DFT results

monoclinic hafnium dioxide, ruthenium interstitial, charge -1, spin 1/2, about C1 symmetry, nucleus: Hf with 7 O at 2.04 to 2.24 Å, 4.48 Å from the atom with the most spin / DD-PBE0 on HSE06 geometries (remark: hardly checked against measurements for such a metal; this charge is never the stable one; the isotropic part lacks core polarization) / isotropic hyperfine coupling constant of ¹⁷⁷Hf: 22.1 MHz / dipolar ¹⁷⁷Hf hyperfine coupling constant T (A∥ = a<sub>iso</sub> + 2T): 1.84 MHz